Calculated properties

Calculations on neutral $\mathrm{As_{W}}$ in WAs$_2$ (tungsten diarsenide) (space group C2/m) (periodic cell with 36 atoms) with r2SCAN+rVV10 yield an average DOS within approximately ±0.4 eV of the Fermi level of 0.350 states/eV per atom. Calculations on a 2D form of VOCl (vanadium oxymonochloride) (space group Pmmn) (2L) with DFT (LDA) yield an average DOS within approximately ±0.2 eV of the Fermi level of 0.987 states/eV per atom, a degree of spin polarisation around E$_F$ of 100 % and a largest single-site spin moment (m$_{max}$) of 1.495 μB. With DFT-r2SCAN, we obtain for Mn$_2$VS$_4$ (space group C2/m) (remark: doubtful) a V/N of 17.7 A^3/atom. With SOGGA, we obtain for $\mathrm{B_{C}}$ (site 2 of 4) in Ta$_2$Nb$_4$MoC$_7$ (space group R$\bar{3}$m) (4.76% B doping) an average DOS within approximately ±0.4 eV of the Fermi level of 0.389 states/eV per atom. With DFT-r2SCAN, we obtain for a (010)-oriented Ca₂FeMoO₆ surface (space group P2₁/c) (11.0-Å-thick slab) (remark: doubtful: it includes the strain energy of another functional's geometry) a γ$_{surf}$ of 1.23 J/m². With r2SCAN+SOC, we obtain for the LaPd$_2$Sn$_2$(010) surface (space group C2/m) (thickness t = 10.2 Å) an average DOS within approximately ±0.2 eV of the Fermi level of 0.558 states/eV per atom. Calculations on the (0001) surface of TiCo3 (space group P63/mmc) (18.5 Å film) with PET-OMat-S (machine-learned potential) yield a γ$_{surf}$ of 2.19 J/m². Calculations on a neutral Co vacancy (site 1 of 3) in Co7Pd (space group P-6m2) (24-atom cell) with DFT-PBEsol yield an average DOS within approximately ±0.4 eV of the Fermi level of 0.961 states/eV per atom, a degree of spin polarisation around E$_F$ of -58.39 %, a total spin magnetic moment of the cell of 34.07 μB and a largest single-site spin moment (m$_{max}$) of 1.764 μB. Calculations on the (110) surface of W5Mo (space group C2/m) (9.0 Å film) with r2SCAN+SOC yield a vacuum work function of 4.11 eV. With PET-OMAD-S (machine-learned potential), we obtain for neutral $\mathrm{V_{Zr}}$ in a sheet of ZrSeTe (36-atom cell, μ$_i$ = μ$_i$(pure element)) a formation energy of 4.60 eV. Calculations on the Nb$_5$IrRh$_4$(110) surface (space group P4/mmm) (thickness t = 8.0 Å) with DFT-PBEsol yield an average DOS within approximately ±0.2 eV of the Fermi level of 1.044 states/eV per atom. With DFT-PBEsol, we obtain for Co$_3$Pd (space group Pm$\bar{3}$m) a Debye temperature (elastic) of 481.3 K. Calculations on Cs$_4$Sn$_2$Br$_3$ClI$_4$ (space group C2/m) with TM (remark: doubtful: it includes the strain energy of another functional's geometry) yield an enthalpy of formation of -1.50 eV per atom. With vdW-DF-C09, we obtain for neutral $\mathrm{Ni_{Co}}$ (site 1 of 2) in FeCo$_2$NiSe$_6$ (space group R3) (periodic cell with 30 atoms) an average DOS within approximately ±0.4 eV of the Fermi level of 0.760 states/eV per atom. Calculations on NaLiTe (space group P4/nmm) with evGW0@r2SCAN yield a computed bandgap of 3.91 eV. Calculations on the (010) surface of Y2Se3 (space group C2/c) (6.0 Å film) with mBEEF yield an electron affinity (EA) of 3.09 eV.